DFT results

InAs (F-43m) with C on 3.7% of the As sites (6.6×10²⁰ cm⁻³), periodic array of neutral dopants, at the undoped r2SCAN+rVV10 lattice, no spin-orbit coupling by HSE06 on r2SCAN geometries (remark: this method missed its lab check) => calculated change in the band gap on doping (between the host-like band edges) -0.135 eV